DFT results

| formula | space group | functional | mean bond length between the Hf site and its 5 nearest neighbours [Å] |
|---|---|---|---|
| KBiHf$_{2}$O$_{6}$ | C2/m | PBE | 2.052 |
| ordered Ti$_{0.75}$Hf$_{0.25}$O$_{2}$ | Pm | r2SCAN | 2.003 |